DFT results

At the r2SCAN+rVV10 level, the band of the Si-O stretch of OH bonded to Si (2 modes per cell) at the reacting site after the step Hf-O-H* + InMe3 → Hf-O-InMe2* + CH4 (earlier: HfCl4 binds at O-H and loses Cl as HCl, then H2O replaces the grafted group's Cl with OH, releasing HCl (three times)) on alpha-cristobalite SiO2 (101) surface carrying 4.9 × 10¹⁴ single silanols/cm² (cell area 1.6 nm²) (remark: such values missed their lab check in r2SCAN+rVV10; the product may have lower forms) shows a harmonic vibrational frequency (intensity-weighted average) of 953 cm-1 and a harmonic wavenumber ν̃ of the deuterated analogue (D instead of H) of 955 cm-1.